Computed values

Calculations on a Ni$_{2}$SnP(201) slab (Pnma, no. 62) (Sn termination above Ni) with r²SCAN yield a work function φ of 4.7 eV.

With r²SCAN with HSE06 band edges, we obtain for Cl incorporated on the O sublattice in BaZn$_{2}$(PO$_{4}$)$_{2}$ (P2$_{1}$/c, no. 14) (4e site (0.44, 0.65, 0.62)) an E(+/-) - E$_{VBM}$ of 3.80 eV and an E$_{CBM}$ - E(+/-) of 2.31 eV.

Calculations on a C$_{10}$H$_{8}$N$_{14}$Zn(001) slab (P$\bar{1}$, no. 2) (H termination above N) with r²SCAN+rVV10 yield an average surface stress (f$_{xx}$ + f$_{yy}$)/2 (positive in tension) of 0.1 N/m.

Calculations on a Zr$_{6}$MnGe$_{2}$(10$\bar{1}$0) slab (P$\bar{6}$2m, no. 189) (Zr termination above Ge) with r²SCAN yield an average surface stress (f$_{xx}$ + f$_{yy}$)/2 (positive in tension) of 0.8 N/m.

Calculations on S incorporated on the Se sublattice in CuAuSe$_{4}$ (P2$_{1}$/m, no. 11) (2e site, x = 0.65, y = 0.25, z = 0.07, in the growth limit that most favours the defect) with r²SCAN with HSE06 band edges yield an E$_{form}$ (E$_{F}$ at midgap) of 0.19 eV.

Calculations on Li on Mg's site in Li2Mg2(SO4)3 (Pbcn) (in the growth that favours it most) with r²SCAN with HSE06 band edges (remark: further charges may be stable) yield an E$_{form}$ (E$_{F}$ at midgap) of -0.85 eV.

With r²SCAN+U, we obtain for Fe$_{5}$O$_{8}$ (C2/m, no. 12) a calculated smallest valence-to-conduction band separation at the same k-point of 0.59 eV.

Calculations on Al on Zn's site in MgZnSe2 (Pna21) with r²SCAN+rVV10 with HSE06 band edges yield an E(+/0) - E$_{VBM}$ of 3.08 eV and a donor ionization energy (+/0) of 0.04 eV.

Calculations on Al5C3N (P63mc) with r²SCAN yield a calculated smallest valence-to-conduction band separation at the same k-point of 1.93 eV.

Calculations on an AgCoS$_{2}$(01$\bar{1}$5) slab (R$\bar{3}$m, no. 166) (a half layer of Ag termination above S, from the bulk band edges) with HSE yield a CBM depth below vacuum of 4.3 eV.

Calculations on the (110) surface of Ag5InF8 (C2/m) (ending in half a plane of Ag over Ag and F, from the bulk band edges) with HSE yield a VBM depth below vacuum of 7.8 eV.

Calculations on the complex formed by N incorporated on the O sublattice and C incorporated on the O sublattice in low quartz (silica) with r²SCAN yield an E(+/0) - E$_{VBM}$ of 2.58 eV.